At the HSE level, the (001) surface of DyCuW2O8 (P-1) (ending in half a plane of Cu over O, from the bulk band edges) (remark: 4f levels left out) shows a CBM depth below vacuum of 4.56 eV. At the HSE level, Sr<sub>3</sub>MoO<sub>6</sub>(11-20) surface (R-3, #148) (outermost layer O (out of SrO<sub>2</sub>), subsurface 2 Sr, from the bulk band edges) shows a CBM depth below vacuum of 1.18 eV. According to r²SCAN+rVV10, AgSbO(SeO<sub>3</sub>)<sub>2</sub>(100) surface (Cmcm, #63) (outermost layer Se, subsurface O, from the bulk band edges) has a CBM depth below vacuum of 2.95 eV. At the HSE level, the (111) surface of Mn2GeO4 (Pbam) (ending in 2 O over MnO, from the bulk band edges) shows a CBM depth below vacuum of 2.73 eV. At the r²SCAN+U level, Mg<sub>5</sub>Ni<sub>3</sub>O<sub>8</sub>(01-12) surface (R-3m, #166) (outermost layer Mg<sub>2</sub>Ni<sub>2</sub>O<sub>4</sub>, subsurface Mg<sub>3</sub>NiO<sub>4</sub>, from the bulk band edges) shows a CBM depth below vacuum of 1.17 eV. At the HSE level, the (100) surface of Ca3Ti2O7 (Cmc21) (ending in O over Ca, from the bulk band edges) shows a CBM depth below vacuum of 1.25 eV. At the r²SCAN level, the (010) surface of SrO2 (Pnma) (ending in SrO2 over SrO2, from the bulk band edges) shows a CBM depth below vacuum of 1.21 eV. According to r²SCAN+U, CaLa<sub>2</sub>MoO<sub>6</sub>(001) surface (P2<sub>1</sub>/c, #14) (outermost layer 2 O, subsurface CaMo, from the bulk band edges) has a CBM depth below vacuum of 2.14 eV.